{"formula": "non-crystalline In–Ga–Zn oxide with [In]:[Ga]:[Zn] = 1:4:1", "case": "H atom (neighbours Zn at 1.58 Å (which has 4 O), Ga at 1.79 Å (4 O); nearest O at 2.38 and 2.43 Å) at interstitial H (charge -1; as H on metal; nearest metals Zn at 1.6 Å, Ga at 1.8 Å, Ga at 2.7 Å, Ga at 3.4 Å and Ga at 3.4 Å)", "xc": "HSE06 on r²SCAN geometries", "remark": "such values missed their lab check, which had only other elements; a learned potential made the glass; usually not the lowest form at this charge", "²H quadrupole coupling constant C_Q [MHz]": 0.070, "asymmetry parameter of the nuclear quadrupole interaction": 0.37}
{"formula": "W(NtBu)2(NMe2)2 adsorbed on hydroxylated monoclinic HfO2(-111), with 2.3 terminal OH, 2.3 bridging OH and 2.3 H2O per nm²", "case": "not dissociated, surface concentration 0.57E14 cm-2", "xc": "r²SCAN+rVV10", "shortest bond length between an N atom of the adsorbate and an Hf atom of the surface [angstrom]": 3.06, "shortest O-H···N hydrogen bond length, from surface H to acceptor N [angstrom]": 1.83, "largest-magnitude change in W-N bond length on adsorption (signed) [angstrom]": 0.044, "largest-magnitude change in C-N bond length on adsorption (signed) [angstrom]": 0.024, "largest-magnitude change in C-H bond length on adsorption (signed) [angstrom]": -0.013}
{"formula": "Sc-doped polar orthorhombic Hf0.5Zr0.5O2 (Pca2₁) with Sc on 6.25% of cation sites and charge-compensating vacancies on 1.56% of O sites", "case": "epitaxial constraint: polar phase (111), biaxial strain +2%, orientation of lowest energy for this phase, 1 SQS, Hf15Zr15Sc2O63", "xc": "r²SCAN+rVV10", "mean atomic charge of Sc from Bader analysis [e]": 2.12, "mean atomic charge of Hf from Bader analysis [e]": 2.73, "mean atomic charge of Zr from Bader analysis [e]": 2.69, "mean atomic charge of O from Bader analysis [e]": -1.36}
{"formula": "dissociation of adsorbed C2H5 into adsorbed C2H4 and an adsorbed H atom on Ni-terminated δ-Ni2Si(100) (axes b < a < c)", "xc": "harmonic transition-state theory on RPBE//rev-vdW-DF2", "lg(k_fwd/s⁻¹) at 200 °C": 11.6, "lg(k_fwd/s⁻¹) at 300 °C": 11.9, "lg(k_fwd/s⁻¹) at 400 °C": 12.1, "base-10 logarithm of the per-site reverse rate constant in s⁻¹ at 300 °C and unit coverages": 8.8}